DFT results

## low-density non-crystalline InGaZnO4 (mass density 4.75 g/cm³), Zn atom (bonded to 4 O at 1.90 to 2.10 Å), defect-free quenched configuration #4
HSE06 on r2SCAN geometries results
remark: such values missed their lab check; a learned potential made the glass
⁶⁷Zn NMR quadrupolar coupling parameter C_Q: 16.7 MHz